Calculated properties

According to DFT (LDA), cubic NiP2 (space group Pa-3) has a modulus of rigidity (G) of 113 GPa and a Young's modulus (Y) of 280 GPa.

At the DFT-r2SCAN level, K$_2$NbO$_6$Sb (space group Fm$\bar{3}$m) shows a modulus of rigidity (G) of 127 GPa and a Young's modulus (Y) of 310 GPa.

According to DFT-r2SCAN, Ba$_4$F$_{24}$GaK$_3$Li$_4$Zn$_4$ (space group R3m) has a modulus of rigidity (G) of 36 GPa and a Young's modulus (Y) of 91 GPa.

At the r2SCAN+rVV10 level, ordered Mg$_{0.5}$Cd$_{0.5}$Se$_{0.5}$S$_{0.5}$ (space group P3m1) shows a modulus of rigidity (G) of 17 GPa and a Young's modulus (Y) of 45 GPa.